{"compound": "Y9Zr10N20", "space_group": "R-3m", "method": "r²SCAN", "V/N [Å^3/atom]": 13}
{"compound": "Mn3FeOs4", "space_group": "Amm2, #38", "method": "r²SCAN", "V/N [Å^3/atom]": 13}
{"compound": "TlIn(BO3)2", "space_group": "R32, #155", "method": "HSE06", "V/N [Å^3/atom]": 11}
{"compound": "Hf5Sb3", "space_group": "I4/mcm, #140", "method": "r²SCAN", "bulk modulus B_0 [GPa]": 125}
{"compound": "CuAlP4", "space_group": "P4_2/n, #86", "method": "r2SCAN+rVV10", "mass per unit volume [g cm⁻³]": 3.16, "E_coh [eV/atom]": 3.77, "DOS at E_F [per eV per atom]": 0.304}
{"compound": "B3C17", "space_group": "R-3, #148", "method": "HSE06", "B (HSE06) [GPa]": 368, "shear modulus calculated with the HSE06 hybrid functional [GPa]": 357, "HSE06 Young's modulus [GPa]": 810}
{"compound": "TlTa4Sb11O32", "space_group": "P1, #1", "method": "G0W0 with spin-orbit coupling", "computed VBM–CBM gap [eV]": 2.9}
{"compound": "Sr2Ga2Ge2O", "space_group": "P6_3/mmc, #194", "method": "HSE06", "computed minimum direct energy gap [eV]": 0.86, "computed band gap with SOC [eV]": 0.57}
{"compound": "InN", "space_group": "F-43m", "system": "interstitial H", "method": "a hydrogen-like model (on r2SCAN's band mass)", "remark": "a hydrogen-like estimate", "depth of the donor charge transition level from the CBM [eV]": 0.01, "depth of the defect's deepest level from the nearer band edge [eV]": 0.01}
{"compound": "LiSrAs(111) surface", "space_group": "Pnma, #62", "method": "r2SCAN+rVV10", "surface formation energy [J m⁻²]": 0.9}
{"compound": "CdBeTe2", "space_group": "I-42d, #122", "method": "HSE06 with spin-orbit coupling where it matters, at 300 K", "density of states effective mass of holes calculated with the HSE06 hybrid functional [m_0]": 0.54}
{"compound": "C15 HfZn2", "space_group": "Fd-3m, #227", "method": "r²SCAN", "ΔH_f [eV/atom]": -0.3}